Crystal & Case & Method & Remark & ⁷¹Ga QCC (C_Q) [MHz] \\
\hline
amorphous InGaZnO4 (cooled at 3 K/ps) & Ga atom (bonded to 4 O; 3.87 Å from the defect) at an O vacancy (charge 0; the missing O was bonded to 2 In and 1 Zn; nearest metals Zn at 1.6 Å, In at 1.9 Å, In at 1.9 Å, Ga at 3.3 Å and Zn at 3.6 Å) & HSE06 on r²SCAN geometries & such values missed their lab check; a learned potential made the glass & -10.8 \\